Simulation summary

Compound & Symmetry & Functional & Stiffness matrix element C11 [GPa] & Stiffness matrix element C12 [GPa] & Stiffness matrix element C13 [GPa] & Stiffness matrix element C33 [GPa] & Stiffness matrix element C44 [GPa] \\
\hline
GaNbY & P4/nmm & PET-MAD-S 1.6 (machine-learned potential) & 90.84 & 90.82 & 41.37 & 89.24 & 40.30 \\